First-principles data

- SnSi4C3Ge2 [R3m]: LDA electronic density of states near the Fermi level (within about 0.2 eV) 0.186 states/eV per atom